Simulation summary

VPt₅Ge (space group P4/mmm) / r2SCAN with spin–orbit coupling / m_orb(V) for M ∥ c 0.070 μ_B / V orbital magnetic moment (spin quantization axis along a) 0.081 μ_B
Li₃Mg₂NbO₆ (space group Fddd) / r2SCAN with spin–orbit coupling / energy separation of the spin-split valence bands 0.00 meV / spin-splitting coefficient α_VB 0.00 eV Å / energy separation of the spin-split conduction bands 0.00 meV / spin-splitting coefficient α for conduction electrons 0.00 eV Å
CaZnO₂ (space group Pna2₁) / r²SCAN / Ca-site V_zz 2.17 ×10²¹ V/m² / quadrupole asymmetry parameter for calcium 0.17 / magnitude of the Ca quadrupole coupling constant 2.14 MHz / highest Ca NQR frequency 0.458 MHz / Zn-site V_zz -2.12 ×10²¹ V/m² / quadrupole asymmetry parameter for zinc 0.64
Ca₂ScAg₂ (space group P4/mbm) / r²SCAN / ω_p 2.56 eV / rms Fermi velocity ⟨v_F²⟩^(1/2) 3.31 ×10⁵ m/s / ρλ 27.4 ×10⁻¹⁶ Ω m² / plasma frequency along the direction where it is lowest 2.14 eV / plasma frequency along the direction where it is highest 3.24 eV / ρ × λ (best axis) 18.7 ×10⁻¹⁶ Ω m²
Cu₅Ge₂ (space group R3m) / r²SCAN / interband imaginary permittivity ε″ at 3 eV 16 / interband imaginary permittivity ε″ at 5 eV 7.0
LiNp₂I₈ (space group P1̄) / r2SCAN+rVV10 / magnetization 0.17 T
Sc₃Ni₂Si₄ (space group Pnma) / r²SCAN / rigidity modulus 79.0 GPa / modulus of elasticity 197 GPa / transverse contraction ratio 0.25 / mass density 4.40 g cm⁻³ / bulk modulus 128 GPa / universal anisotropic index 0.16
CaMgGa2Al2 (space group P-3m1) / r²SCAN / reflectance (λ = 450 nm) 69 % / reflectance (λ = 550 nm) 62 % / reflectance (λ = 633 nm) 63 % / reflectance (λ = 650 nm) 63 %
ErSeI (space group Pmmn) / r2SCAN+rVV10 / in-plane conduction-band effective mass 0.62 m_e / DOS effective mass m_d* of the conduction band 0.98 m_e / effective density of states at the conduction band edge at 300 K 2.4e+19 cm⁻³ / ΔE to next CB 0.00 eV / hole effective mass 0.78 m_e / in-plane hole effective mass 0.71 m_e
CoPdSb₆ (space group C2/m) / r2SCAN+rVV10 / resistivity–mean free path product along the worst axis 34.5 ×10⁻¹⁶ Ω m² / current spin polarisation P 31 %
BaSnI₄ (space group C2/m) / r2SCAN+rVV10 / V/N 46.0 Å³ per atom
Ba₂Mg₉In₃ (space group C2/c) / r²SCAN / V/N 26.4 Å³ per atom
FeTaTe₂ (space group Cm) / r2SCAN+rVV10 / m_e* 1.20 m_e
ZrTiMo (space group Imma) / r²SCAN / Zr-site V_zz 4.13 ×10²¹ V/m² / quadrupole asymmetry parameter for zirconium 0.97 / magnitude of the Zr quadrupole coupling constant 17.6 MHz / highest Zr NQR frequency 4.67 MHz / Ti-site V_zz 2.40 ×10²¹ V/m² / quadrupole asymmetry parameter for titanium 0.85
Cs₂SbF₈ (space group C2/m) / r²SCAN / formation energy relative to the convex hull 44 meV per atom / cohesive energy 3.55 eV/atom / mass density 3.47 g cm⁻³ / formation energy with SOC -2.549 eV/atom
Cu₃BSe₄ (space group I4̄2m) / HSE06 / computed energy gap 0.00 eV
SrAuGa (space group Imm2) / r²SCAN / position of the reflectivity dip 610 nm / minimum reflectance of the dip 52 %
Rb₃Sr₂NpSe₆ (space group C2/m) / r2SCAN+rVV10 shifted to the HSE06 gap / RI at 589 nm (vibration direction 14° from a) 2.47 / refractive index (589 nm, 32° from c) 2.48 / index of refraction for b-polarized light (589 nm) 2.66
Rb2CeAcS4 (space group P2/m) / HSE06 / computed energy gap 3.19 eV
Ti₂MnAl₃ (space group P6₃/mmc) / r²SCAN / closest Al–Al contact distance 2.53 Å / nearest-neighbour bond length d(Mn–Al) 2.54 Å / nearest-neighbour bond length d(Ti–Al) 2.92 Å
Hf₂Te (space group C2/m) / r²SCAN / enthalpy of formation -0.56 eV/atom
NaF2 (space group Immm) / HSE06 / computed lowest direct bandgap 4.01 eV
InTi₃S₆ (space group R3̄) / r²SCAN / width of the hyperbolic frequency range 0.33 eV / average interband ε₂ between 800 and 2500 nm 4.9
LaPd₂ (space group Cmcm) / r²SCAN / V/N 21.2 Å³ per atom
Zr₁₀Si₇ (space group P3̄1m) / r²SCAN / interband imaginary permittivity ε″ at 3 eV 14 / interband imaginary permittivity ε″ at 5 eV 11
Ti4Nb4Ir (space group I4/mmm), 193Ir Mössbauer spectrum / r²SCAN / iridium isomer shift referenced to metallic iridium 1.50 mm/s
O3-NaRhO₂ (space group R3̄m) / r²SCAN / Rh 4d electron count per atom (filled states) 7.4 / normalized first moment of the occupied Rh 4d projected density of states about the VBM -2.36 eV / O 2p electron count per atom (filled states) 5.0 / normalized first moment of the occupied O 2p projected density of states about the VBM -4.40 eV
Ir₂CoGa (space group Fm3̄m) / r²SCAN / reflectance (λ = 450 nm) 53 % / reflectance (λ = 550 nm) 55 % / reflectance (λ = 633 nm) 54 % / reflectance (λ = 650 nm) 54 %
Mo2Ir2PtB5 (space group Imm2) / r²SCAN / CIELAB lightness 75 / redness (a*) 4 / b* -2 / CIE 1976 a,b chroma 5
ordered Cs₀.₅Rb₁.₅CrO₄ (space group P3̄m1) / r²SCAN / mean Bader charge on cesium atoms 0.89 e / mean Bader charge on rubidium atoms 0.89 e / mean Bader charge on chromium atoms 2.17 e / mean Bader charge on oxygen atoms -0.99 e
C₈H₁₆N₂O₈S₂ (space group P1̄) / r2SCAN+rVV10 / magnitude of the S quadrupole coupling constant 40.1 MHz / highest S NQR frequency 21.6 MHz
BaLaPt8B2 (space group P6/mmm) / r²SCAN / Pt 5d electron count per atom (filled states) 9.0 / mean energy of the filled platinum 5d states measured from the Fermi level -3.38 eV / B 2p electron count per atom (filled states) 2.6 / mean energy of the filled boron 2p states measured from the Fermi level -5.11 eV